Q: What does r²SCAN give for Ba2CaAl2O6 (space group R-3m)?
A: The net magnetic moment μ is 0.00 μ_B/atom.

Q: What does r²SCAN give for hexagonal MgB2?
A: The net magnetic moment μ is 0.00 μ_B/atom.

Q: What does r²SCAN give for trigonal Th2Pa2O9 (space group P-3m1, #164)?
A: The net magnetic moment μ is 0.00 μ_B/atom.

Q: What does r²SCAN give for Ba8AgP5 (space group P2221)?
A: The net magnetic moment μ is 0.00 μ_B/atom.